formula  system  method  remark  result
gas-phase ligand exchange between HfCl₄ and GeH₄ to form HfHCl₃ and GeH₃Cl  -  PW6B95-D3(BJ)//ωB97X-D3(BJ)  not checked against measurements; the saddle lies below the separated products  activation enthalpy at 298 K (from separated reactants, singlet path) 132.6 kJ/mol
hydroxylated (101) face of α-cristobalite SiO₂ with 4.9 OH nm⁻² present as single silanols  band of the Si-O stretch of OH bonded to Si (2 modes per cell) at the reacting site after the step O-HfCl3* + NH3 → O-HfCl2(NH2)* + HCl (earlier: HfCl4 binds at O-H and loses Cl as HCl), 1.6 nm² per periodic cell  r2SCAN+rVV10  such values missed their lab check in r2SCAN+rVV10; the product may have lower forms  harmonic wavenumber of the band's lowest mode 971 cm-1; harmonic wavenumber of the band's highest mode 980 cm-1
gaseous Hf(CF3)(NMe2)3  name: tris(dimethylamido)(trifluoromethyl)hafnium  B2GP-PLYP-D3(BJ)//ωB97X-D3(BJ)  not checked against measurements  vertical ionization energy 8.39 eV; adiabatic ionization energy (the cation is rearranged) 6.05 eV
near-interface V_Si at SiO₂/relaxed Si₀.₅Ge₀.₅(001)  0.8 Å into the Si0.5Ge0.5 from interface 2, at a site bonded to 1 Ge + 2 O + 1 Si  HSE06  one site in one model; the defect moves or rebonds away from this site  net spin moment (charge state -2) 0.00 μB; shortest distance across the vacancy, O-Si (charge state -2) 1.65 Å